Simulation summary

HSE06 hybrid DFT run on Zn3Mo2O9 (P21/m) finished: computed minimum direct energy gap = 4.58 eV, computed band gap with SOC = 4.49 eV
r2SCAN+rVV10 run on hexagonal LiCa2AsSe(11-28) surface (#194) finished: VBM depth below vacuum = 4.07 eV
HSE06 hybrid DFT run on Ba3WO6 (Fm-3m) finished: computed minimum direct energy gap = 4.15 eV
r2SCAN meta-GGA run on Hf4Ni3Pd9 (P-6m2) finished: volume = 15.1 Å³/atom
r2SCAN+rVV10 run on tetragonal Ba2Nd2Mg2H (#82) finished: volume = 33.8 Å³/atom
r2SCAN meta-GGA run on tetragonal BiScSe(001) surface (#129) (remark: on the ScSe side of (001), next to Sc) finished: energy barrier for H2 dissociation from the molecularly adsorbed state (r²SCAN) = 1.20 eV, ΔE‡_diss from H2(g) (r²SCAN) = 1.05 eV, energy of dissociatively adsorbed H2 with adjacent fragments, using the r²SCAN functional = 0.68 eV, transition-state energy E_TS for dissociative adsorption of H2 (r²SCAN) = 1.05 eV
r2SCAN meta-GGA run on tetragonal Ni2B (dinickel boride) (#140), (321) slab, no spin finished: surface energy γ = 2.55 J/m²
r2SCAN meta-GGA run on tetragonal NaLiCuAl4Si2(001) surface (#107) finished: surface energy γ = 0.29 J/m²
r2SCAN meta-GGA run on orthorhombic MoCd7As16(010) surface (#23) finished: surface energy γ = 0.46 J/m²
r2SCAN meta-GGA run on tetragonal CaFeO4 (calcium ferrate(VI)) (#141) finished: largest local moment = 1.23 Bohr magnetons, J_s = 0.00 T, min(E_non-FM) − E_FM = -24 meV per magnetic atom
r2SCAN+rVV10 run on tetragonal NaLiMgSnSe4(101) surface (#82) (remark: may be polar) finished: surface energy γ = 0.49 J/m²
r2SCAN meta-GGA run on orthorhombic Y3Sc2Ga3O12 (YSGG) (#73) finished: volume = 12.2 Å³/atom
r2SCAN meta-GGA run on PbTi8Ge15O48 (P1), (100) surface finished: surface energy γ = 0.60 J/m²
HSE06 hybrid DFT run on InAlOTe2 (Cm) finished: computed minimum direct energy gap = 2.66 eV, computed band gap with SOC = 2.36 eV
HSE06 hybrid DFT run on orthorhombic TiO(SeO3) (#62) finished: computed band-gap energy = 3.55 eV
the study of a defect in HSE06 (with r2SCAN+rVV10's lattice and size correction) run on orthorhombic InAl7Sb8 (#31), H_i finished: HSE06 donor charge transition level below the conduction band minimum = 1.03 eV, HSE06 acceptor ionisation energy of the defect, measured from the top of the valence band = 0.34 eV, deepest defect energy level above the VBM or below the CBM, whichever is closer (DFT-HSE06) = 0.34 eV, HSE06 formation energy of H_i⁺ at the VBM (H2 gas reference) = 1.59 eV
r2SCAN+rVV10 run on RbCdBr3 (Pnma) finished: volume = 30.8 Å³/atom
HSE06 hybrid DFT run on cubic Ru3Ga2As5 (#217) finished: computed band-gap energy = 0.48 eV
r2SCAN meta-GGA run on trigonal W4Si11N20 (#164) finished: magnetic moment per atom = 0.00 Bohr magnetons per atom
r2SCAN meta-GGA run on Zr3B4Bi2 (P-6m2), (0001) surface finished: surface energy γ = 0.04 J/m²
r2SCAN meta-GGA run on tetragonal TiTaFe4Al2(112) surface (#123) finished: surface energy γ = 2.39 J/m²
HSE06 hybrid DFT run on monoclinic Sc7CrO12 (#15) finished: heat of formation = -3.56 eV per atom
derived from HSE06, and from the study of self-trapping (r2SCAN, with the carrier's self-interaction removed), with any spin-orbit correction run on triclinic Ca5Zn7Mo6O30 (#1) finished: computed electron polaron level relative to the valence band maximum, with any spin-orbit correction to E_g = 1.92 eV
r2SCAN+rVV10 run on trigonal CuGe2SiSbTe (#156) finished: ρ = 5.43 g/cm^3, E_hull (compound itself excluded from the hull) = 78 meV/atom, atomisation energy per atom = 3.71 eV per atom, density of states at the Fermi energy = 0.15 per eV per atom
r2SCAN meta-GGA run on PrRu2Si2 (P4/nmm), (102) surface (remark: perhaps lowered by a distortion) finished: surface energy γ = 1.59 J/m²
a learned potential, on slabs that it relaxed and DFT didn't run on hexagonal TaS (tantalum monosulfide) (#187), face: (0 0 1) finished: weighted surface energy ⟨γ⟩ from the Wulff construction (slabs optimised with an ML potential, not with DFT) = 1.06 J/m², relative area of the predominant {hkl} family on the equilibrium crystal shape (ECS), from MLIP-optimized slabs without DFT reoptimization = 73 %, Wulff shape flatness (MLIP-relaxed slabs, no DFT relaxation) = 1.02, elongation of the Wulff construction from slabs optimized with a machine learning interatomic potential but not with DFT = 1, equilibrium morphology sphericity (slabs optimised by ML potential, not by DFT) = 0.93, area fraction of {001} facets in the Wulff shape (MLIP-relaxed slabs, no DFT relaxation) = 26 %
r2SCAN meta-GGA run on cubic Li17Zn15N16 (#217) finished: modulus of rigidity = 91 GPa, Young's modulus (Y) = 220 GPa
AMSET in r2SCAN with spin-orbit coupling run on AlGeTe (R-3m), temperature: 300, carriers: holes, doping: 19 finished: hole mobility at room temperature (AMSET) = 341 cm² V⁻¹ s⁻¹, Seebeck coefficient calculated with AMSET at room temperature and a hole concentration of 10¹⁹ cm⁻³ = 221 μV K⁻¹
r2SCAN+rVV10 run on Sc4Cr5MoO24 (P21212) finished: computed band-gap energy = 2.74 eV
r2SCAN meta-GGA run on trigonal Y2C (diyttrium carbide) (#164) finished: magnetic moment per atom = 0.00 Bohr magnetons per atom
HSE06 hybrid DFT run on trigonal BeCN2 (#165) finished: computed minimum direct energy gap = 3.46 eV
r2SCAN meta-GGA run on orthorhombic YAl2N3 (#36) finished: volume = 12.4 Å³/atom